First-principles data

## step in which adsorbed CH3C(CH2)C(CH2)(CH3)O and adsorbed O react to give adsorbed CH3C(CH)C(CH2)(CH3)O and adsorbed OH on Ru(0001)
harmonic transition-state theory on rev-vdW-DF2 results
remark: this method missed its lab check on barriers
log10 k_fwd (s⁻¹ per site, unit coverages) at 200 °C: -2.0
log10 k_fwd (s⁻¹ per site, unit coverages) at 300 °C: 0.7
log10 k_fwd (s⁻¹ per site, unit coverages) at 400 °C: 2.6
log10(k_rev/s⁻¹) at 300 °C, per site at unit coverages: 3.6